First-principles data

bixbyite In$_{2}$O$_{3}$, Te$_\text{O}$ center, net spin moment: 1 μB for charge +3, 0 μB for charge +2, metastable defect configuration for charge +2
functional: HSE06 hybrid DFT
remark: it has rearranged away from the named sites; one charge is never the lowest (negative U); from an extrapolated curve; such values missed their lab check
E(q = +2, R$_{eq}$ of q = +3) − E(q = +2, R$_{eq}$ of q = +2): 0.96 eV
mean number of phonons emitted (Huang–Rhys factor) on relaxing in charge state +2 from the charge +3 geometry: 43

antiparallel bilayer of Sb2Te3 midway between AbCaB CbAcB and AbCaB AcBaC stacking, bottom-up stacking notation, uppercase anions
functional: r2SCAN+rVV10
remark: not checked against measurements
energy relative to AbCaB CbAcB stacking: 28.29 meV per unit cell
vdW gap d$_{vdW}$ (atomic plane to atomic plane): 3.249 Å

bare InAs(110), band of the umbrella of CH3 bonded to Si (3 modes per cell) at the reacting site after the step SiMe3(NMe2) → SiMe3* + NMe2*, 1.6 nm² cell
functional: r2SCAN+rVV10
remark: the product may have lower forms
intensity-weighted mean harmonic frequency: 1243 cm^-1
harmonic wavenumber ν̃ of the deuterated analogue (D instead of H): 983 cm^-1

WO$_{3}$ glass, reaction W-O + HCl → W-Cl + H-O of one molecule with one W-O bond, at one 1.7 Å bond picked for a low transition state, with the attacked W bonded to 4 O, and the leaving O to 1 W
functional: r2SCAN+rVV10
remark: this method missed its lab check on reaction energies; a learned potential made the glass; other bonds change too; its cells are open ones, with large voids; the search is unsure in glasses with a metal; the molecule splits at another bond first; the attacked bond doesn't fully break
energy of reaction from the separated gas molecule and glass, negative when energetically favored: -1.20 eV

Mo (Im$\bar{3}$m, no. 229), N-S pair (interstitial N and S on Mo's site), supercell: 108 sites, separation: 2.84 Å, shared host neighbors: none, Mo neighbors of N: 5
functional: r2SCAN meta-GGA
relaxation volume change ΔV$_{rel}$ on pairing: 1.9 Å^3
greatest distance moved by a host atom: 0.35 Å
Bader charge on N: -1.43 e
minimum N-Mo distance: 1.93 Å
Bader charge on S: -1.00 e
minimum S-Mo distance: 2.42 Å

vacuum-separated HfO$_{2}$ (001) slab containing 6 cation layers and constructed from the monoclinic structure (space group P21/c), 2×1 cell, bare, doped with 1 N for O and 1 F for O per 53 Å² cell, dopants in the second cation layer
functional: r2SCAN+rVV10
remark: not checked against measurements
average change in bond vectors upon doping, cation layer 1 counted from the surface near the dopants: 0.08 Å
average change in bond vectors upon doping, cation layer 2 counted from the surface near the dopants: 0.13 Å
average change in bond vectors upon doping, cation layer 3 counted from the surface near the dopants: 0.04 Å
average change in bond vectors upon doping, cation layer 4 counted from the surface near the dopants: 0.01 Å
average change in bond vectors upon doping, cation layer 5 counted from the surface near the dopants: 0.00 Å
average change in bond vectors upon doping, cation layer 6 counted from the surface near the dopants: 0.00 Å

Cu (Fm$\bar{3}$m, no. 225), adsorbed atomic B on the (111) surface, unreconstructed, with the B step (close-packed, with a triangular microfacet), on the vicinal (332) surface with terraces 11.7 Å wide, one B per 7.6 Å of step
functional: r2SCAN+rVV10 on rescaled PBEsol geometries
remark: this method missed its lab check
step-edge binding energy E$_{b}$ (most favourable terrace site to most favourable step site, positive for attraction to the step): 0.87 eV
ΔE$_{step}$ per unit step length (B, terrace → step): -115 meV/Å
log10 of the step-to-terrace site occupancy ratio (most stable site of each, dilute Boltzmann estimate at 25 °C): 14.7
log10 of the step-to-terrace site occupancy ratio (most stable site of each, dilute Boltzmann estimate at 200 °C): 9.3
log10 of the step-to-terrace site occupancy ratio (most stable site of each, dilute Boltzmann estimate at 400 °C): 6.5

Hf$_{2}$Si$_{2}$O$_{5}$N$_{2}$ glass, one H2O molecule, at one cell's bottleneck, in a ring of 2 Hf, 4 Si, 1 N and 5 O atoms, centred 1.72 Å from the nearest atom of the undisturbed glass, closest contact H to O 1.38 Å
functional: PBE0-D3(BJ) on r2SCAN+rVV10 geometries
remark: not checked against measurements; a learned potential made the glass; for the intact gas, which may also react with the glass
E$_{TS}$ − E$_{gas}$ for permeation (TS: highest point of the easiest path through the glass, gas: free-gas reference state): 0.89 eV
diffusion barrier (highest point on the lowest-barrier path through the glass, relative to the lowest-energy site): 1.69 eV